First-principles data

Within r²SCAN+rVV10, the reaction O-VOCl2* + H2O → O-VOCl(OH)* + HCl (co-reactant's ligand exchange; following O-H* + VOCl3 → O-VOCl2* + HCl; the grafted V is bonded to one O of the surface) on silanol-terminated SiO2(101) in the α-cristobalite structure, αOH = 4.9 OH/nm² (single silanols only) (1.63 nm² cell) is found to have a ZPE correction to the activation barrier, relative to the adsorbed state of -0.18 eV, a ΔZPE of the transition state relative to the separated reactants of -0.07 eV, a change in zero-point energy on adsorption, before reaction of 0.11 eV and a zero-point energy correction to the reaction energy from the separated reactants to the separated products of -0.05 eV. The reaction SiH2Cl* → SiH2* + Cl* (decomposition of an adsorbed fragment; the group's Cl moves to a surface Si atom that is three or more bonds from its site, and its Si atom bonds to a surface Si atom that is two bonds from its site) at the two atoms of one dimer (Ge-SiH2Cl and Ge-Cl) on otherwise clean Si(001)-(2×1) surface (2.36 nm² cell) was studied in r²SCAN+rVV10, where its ZPE contribution to the activation energy equals -0.02 eV. The reaction Si2H6(g) → SiH3* + SiH3* (dissociative adsorption) at two top atoms that surface each other across a trough (bare Si and bare Si) on otherwise H-covered Si(110) (1.25 nm² cell) was studied in r²SCAN+rVV10, where its ZPE correction to the activation barrier, relative to the adsorbed state equals -0.02 eV, its ΔZPE of the transition state relative to the separated reactants equals -0.02 eV, its change in zero-point energy on adsorption, before reaction equals 0.01 eV and its change in zero-point energy from the separated reactants to the product equals 0.08 eV. Within r²SCAN+rVV10, the reaction H* + H* → H2(g) (recombinative desorption) at neighbouring atoms of two dimers in one row (Si-H and Si-H) on H-covered Si(001)-2×1, with one Sb atom in the nearest like top site that isn't bonded to the site (no H on Sb, 2.36 nm² cell) is found to have a ZPE contribution to the activation energy of -0.10 eV and a ΔE_ZPE of the reaction, with the products at infinite separation of -0.16 eV. Within r²SCAN+rVV10, the etch step *NH + HCl(g) → Cl (on 1 Al) + *NH-H (HCl splitting its H-Cl bond; once the site has reacted with 1 HCl) on clean AlN(10-10) (0.93 nm² cell) is found to have a zero-point energy correction to the barrier relative to the adsorbed reactant of -0.05 eV, a ZPE(TS) − ZPE(separated reactants) of 0.00 eV, a change in zero-point energy upon adsorption, before reaction of 0.05 eV and a ΔZPE_rxn (separated reactants → product) of 0.16 eV. Within r²SCAN+rVV10, the etch step *ReF5 + *F → ReF6(g) (the Re is an adatom, and takes F from the terrace) on Re(0001) + 3.8 F nm⁻² (terrace) (1.05 nm² cell) is found to have a zero-point-energy contribution to the activation barrier of -0.01 eV. Within r²SCAN+rVV10, the reaction SiH3* → SiH2* + H* (further dissociation; following SiH4 → SiH3* + H*; the grafted Si is bonded to three Ru of the surface) on pristine Ru(0001) surface (1.01 nm² cell) (remark: other bonds change too) is found to have a ΔE_ZPE for the forward barrier, measured from the beginning of the path of -0.04 eV. The reaction SiH3CH3(g) → SiH2CH3* + H* (dissociative adsorption) at the two atoms of one dimer (bare Ge and bare Ge) on clean Ge(001)-(2×1) under +1.5% biaxial strain (2.64 nm² cell) was studied in r²SCAN+rVV10, where its ZPE correction to the activation barrier, relative to the adsorbed state equals -0.05 eV, its ΔZPE of the transition state relative to the separated reactants equals -0.03 eV, its change in zero-point energy on adsorption, before reaction equals 0.02 eV and its change in zero-point energy from the separated reactants to the product equals 0.03 eV. The reaction O-H* + GaMe3 → O-GaMe2* + CH4 (first ligand exchange) on monoclinic ZrO2(-111) ALD starting surface with 4.5 bridging hydroxyls (OH) per nm² (1.33 nm² cell) was studied in r²SCAN+rVV10, where its ZPE correction to the activation barrier, relative to the adsorbed state equals -0.10 eV, its ΔZPE of the transition state relative to the separated reactants equals -0.03 eV, its change in zero-point energy on adsorption, before reaction equals 0.07 eV and its zero-point energy correction to the reaction energy from the separated reactants to the separated products equals 0.04 eV. The reaction Be (adatom) + Ga (top layer) → Be (top layer) + Ga (adatom) (an adatom's exchange into the top layer) on GaN(10-10) surface without adsorbates (1.32 nm² cell) was studied in r²SCAN+rVV10, where its ZPE contribution to the activation energy equals -0.03 eV and its zero-point correction to ΔE_rxn equals 0.01 eV. The reaction N-H* + Ti(OiPr)4 → N-Ti(OiPr)3* + iPrOH (first ligand exchange) on beta-Si3N4 (0001) surface, 6.0 NH2/nm² + 6.0 NH/nm² (1.50 nm² cell) was studied in r²SCAN+rVV10, where its ZPE correction to the activation barrier, relative to the adsorbed state equals -0.13 eV, its ΔZPE of the transition state relative to the separated reactants equals -0.10 eV, its change in zero-point energy on adsorption, before reaction equals 0.03 eV and its zero-point energy correction to the reaction energy from the separated reactants to the separated products equals -0.01 eV. Within r²SCAN+rVV10, the ligand transfer F* + AlCl(CH3)2 → Cl* + AlF(CH3)2, which hands Cl to a top In atom (originally bonded to 6 F) on (01-12) surface of InF3 (1.17 nm² cell) (remark: the saddle may be that of another motion) is found to have a ZPE correction to the activation energy from the adsorbed state of -0.01 eV and a zero-point correction to the apparent activation barrier, measured from the separated reactants of 0.05 eV. Within r²SCAN+rVV10, the reaction SiH2Cl2(g) → SiH2Cl* + Cl* (dissociative adsorption) at two neighbouring top atoms (bare C and bare C) on 4H-SiC (000-1) surface with the remaining sites H-covered (0.98 nm² cell) (remark: its electronic state is in doubt) is found to have a ZPE correction to the activation barrier, relative to the adsorbed state of -0.03 eV and a ΔZPE of the transition state relative to the separated reactants of -0.02 eV. Within r²SCAN+rVV10, the ligand transfer F* + In(CH3)3 → CH3* + InF(CH3)2, which hands CH3 to a top Hf atom (originally bonded to 5 F and 1 O) on amorphous HfO2 with 6.7 F per nm² (1.19 nm² cell) (remark: one patch of a glass that a learned potential made; the surface is metastable, as it has a lower form) is found to have a ZPE correction to the activation energy from the adsorbed state of -0.03 eV, a zero-point correction to the apparent activation barrier, measured from the separated reactants of 0.00 eV and a ZPVE correction to the adsorption energy before reaction of 0.03 eV. The reaction O-H* + O-Hf(C5H5)(NMe2)2* → (O)2Hf(C5H5)(NMe2)* + HNMe2 (later ligand exchange; following O-H* + HfCp(NMe2)3 → O-Hf(C5H5)(NMe2)2* + HNMe2; the grafted Hf is bonded to one O and one OH of the surface) on hydroxylated hexagonal La2O3(0001), with 10.0 OH per nm² (1.20 nm² cell) was studied in r²SCAN+rVV10, where its ZPE contribution to the activation energy equals -0.08 eV and its ΔE_ZPE of the reaction, with the products at infinite separation equals 0.00 eV. The reaction O-GaMe2* + O → O-GaMe(CH2)* + OH (hydrogen abstraction by a radical; following O-H* + GaMe3 → O-GaMe2* + CH4; the grafted Ga is bonded to one O and one OH of the surface) on hydroxylated (010) surface of β-Ga2O3 with terminal and bridging OH densities of 5.8 and 5.8 nm⁻², respectively (1.37 nm² cell) was studied in r²SCAN+rVV10, where its ZPE correction to the activation barrier, relative to the adsorbed state equals -0.15 eV, its ΔZPE of the transition state relative to the separated reactants equals -0.12 eV, its change in zero-point energy on adsorption, before reaction equals 0.03 eV and its zero-point energy correction to the reaction energy from the separated reactants to the separated products equals -0.11 eV. The etch step *WCl5 + *Cl → WCl6(g) (the W is an adatom, and takes Cl from the terrace) on W(110) + 5.3 Cl nm⁻² (terrace) (1.13 nm² cell) was studied in r²SCAN+rVV10, where its ZPE(TS) − ZPE(IS), with IS the start of the reaction path equals -0.02 eV and its ZPE(separated products) − ZPE(reactants) equals -0.04 eV. The reaction Ru(dmbd)(CO)3 → C9H9O3Ru* + H* (dissociative adsorption; dmbd = 2,3-dimethylbutadiene) on pristine Pt(111) surface (1.07 nm² cell) was studied in r²SCAN+rVV10 (remark: its electronic state is in doubt), where its ZPE correction to the activation barrier, relative to the adsorbed state equals -0.18 eV, its ΔZPE of the transition state relative to the separated reactants equals -0.19 eV, its change in zero-point energy on adsorption, before reaction equals 0.00 eV and its change in zero-point energy from the separated reactants to the product equals -0.16 eV. The reaction SiH2* → SiH* + H* (decomposition of an adsorbed fragment; the group's H moves to a surface Si atom that is bonded to its site) bridging neighbouring atoms of two dimers in one row (Si and Si) on otherwise clean silicon (001) surface with 2×1 periodicity and a single phosphorus atom immediately below the reaction site (2.36 nm² cell) was studied in r²SCAN+rVV10, where its ZPE contribution to the activation energy equals -0.05 eV and its zero-point correction to ΔE_rxn equals -0.02 eV. Within r²SCAN+rVV10, the reaction GaCl3(g) + H* → GaCl2* + HCl(g) (exchange with a surface group; the molecule's Cl atom bonds to the surface group's H atom, and the rest of the molecule stays on the surface) at a surface N adatom on GaN(0001) 2×2 (N adatoms, H-covered) (1.05 nm² cell) (remark: the saddle may be that of another motion) is found to have a ZPE correction to the activation barrier, relative to the adsorbed state of -0.13 eV and a ΔZPE of the transition state relative to the separated reactants of -0.10 eV. Within r²SCAN+rVV10, the etch step *NbOF2 + *F → NbOF3(g) (the Nb is an adatom, and takes F from the terrace) on Nb(110) + 3.3 F nm⁻² (terrace) (1.23 nm² cell) (remark: its electronic state is in doubt) is found to have a zero-point-energy contribution to the activation barrier of -0.01 eV and a ZPE(separated products) − ZPE(reactants) of 0.00 eV. The reaction Mg(C5H5)2(g) → MgC5H5* + C5H5* (dissociative adsorption; MgC5H5 goes to the In atom and C5H5 to the P atom) at two top atoms that surface each other across a trough (bare In and bare P) on InP(110) surface without adsorbates (1.47 nm² cell) was studied in r²SCAN+rVV10, where its zero-point correction to the activation barrier (from an intermediate) equals -0.02 eV, its ΔZPE of the transition state relative to the separated reactants equals -0.02 eV, its change in zero-point energy on adsorption, before reaction equals 0.00 eV and its change in zero-point energy from the separated reactants to the product equals 0.00 eV. The reaction H2S → SH* + H* (dissociative adsorption) on α-Al2O3(0001) with no adsorbates (1.37 nm² cell) was studied in r²SCAN+rVV10, where its ZPE correction to the activation barrier, relative to the adsorbed state equals -0.06 eV, its ΔZPE of the transition state relative to the separated reactants equals 0.03 eV, its change in zero-point energy on adsorption, before reaction equals 0.09 eV and its change in zero-point energy from the separated reactants to the product equals 0.15 eV.